Computed values

1. H-covered Si(001)-2×1 with rebonded SB steps, reaction SnCl4(g) + H* → SnCl3* + HCl(g) (exchange with a surface group; the two bonds swap partners) at a surface Si atom that is rebonded to a step, 4.73 nm² cell: HSE06-D3(BJ)//r2SCAN+rVV10 (remark: not checked against measurements) precursor-state adsorption energy before reaction (negative = bound) -0.61 eV, E(separated products) − E(separated reactants) -0.65 eV
2. α-cristobalite SiO2(101) with 4.9 single silanols per nm², etch step (*O)3Sn(OH) + HCl(g) → (*O)3SnCl + H2O(g) (HCl replacing OH; Sn in place of the reacting Si atom), 1.63 nm² cell: HSE06-D3(BJ)//r2SCAN+rVV10 with a CCSD(T) cluster correction (remark: not checked against measurements) adsorption energy of the pre-reaction complex (negative if exothermic) -0.34 eV, net energy change from isolated reactants to isolated products -0.55 eV, energy of reaction from infinitely separated reactants to surface-bound products prior to desorption -1.12 eV, desorption energy E_des of the volatile product 0.57 eV